{"formula": "a-SiCN:H with 39 at.% H (modeled as Si36N22C28H54)", "case": "reaction Si-C + CH3OH → Si-OCH3 + H-C of one molecule with one Si-C bond, mean over 3 typical bonds", "xc": "rev-vdW-DF2 on r2SCAN+rVV10 geometries", "remark": "the same calculation in r2SCAN+rVV10 missed its lab check on reaction energies; the glass is a bond-switching model; many such bonds gave no path", "net reaction energy E_rxn (reference: molecule in vacuum and empty glass matrix, negative values favorable) [eV]": 0.80}
{"formula": "the gas-phase ion-pair formation e⁻ + CF3COMe → CF3CO⁻ + CH3⁺ + e⁻", "case": "parent molecule: 1,1,1-trifluoroacetone", "xc": "CCSD(T)//ωB97X-D3(BJ)", "remark": "not checked against measurements", "thermochemical threshold at 0 K [eV]": 12.02}
{"formula": "vacant O site in amorphous Ga–Zn oxide (Ga:Zn = 5:1)", "case": "174-atom sample no. 6", "xc": "r²SCAN", "remark": "a learned potential made the glass; not checked against measurements", "mean energy over all O sites relative to the most stable form found, charge +2, each only locally relaxed [eV]": 1.94, "standard deviation of the energy over all O sites at charge +2, each only locally relaxed [eV]": 0.83}
{"formula": "zinc blende GaN with Ca on 12.5% of the cation sites and Si on 12.5% of the cation sites", "case": "stress-free, one quasi-random Ga36Ca6Si6N48 cell", "xc": "PBEsol", "remark": "not checked against measurements", "energy relative to the wurtzite-type (B4) structure [meV per formula unit]": -5.4}